DFT results

Calculations on a (10-10)-oriented surface of hexagonal Sn2Ga3NiY3 [P-62m] (6.2 Å film) with SevenNet-0 (machine-learned potential) yield a surface energy σ of 0.9 J/m^2. Calculations on the (100) surface of Mg3WRh4 [I4/mmm] (10.9 Å film) with MACE-MPA-0 (machine-learned potential) yield a surface energy σ of 1.6 J/m^2. Calculations on a (110)-oriented surface of monoclinic Cu2PdSc8 [C2/m] (13.4 Å film) with r²SCAN yield a surface energy σ of 1.5 J/m^2. With PET-OMAD-S (machine-learned potential), we obtain for a (10-10)-oriented surface of hexagonal Nb3CN2 [P-62m] (17.8 Å film) a surface energy σ of 2.7 J/m^2. With TM, we obtain for a (110)-oriented surface of monoclinic AgTeI [C2/m] (11.7 Å film) (remark: doubtful: it includes the strain energy of another functional's geometry) a surface energy σ of 0.4 J/m^2. Calculations on a (10-10)-oriented surface of hexagonal Al3ZnSc3Ge2 [P-62m] (5.9 Å film) with HSE (remark: doubtful: it includes the strain energy of another functional's geometry) yield a surface energy σ of 1.2 J/m^2. With HSE, we obtain for a (110)-oriented surface of tetragonal Pd3NbMg2 [P4/mmm] (4.1 Å film) (remark: doubtful: it includes the strain energy of another functional's geometry) a surface energy σ of 1.5 J/m^2. Calculations on a (010)-oriented surface of cation-ordered orthorhombic TiZnN2 (9.7 Å film) with r²SCAN+rVV10 yield a surface energy σ of 2.0 J/m^2.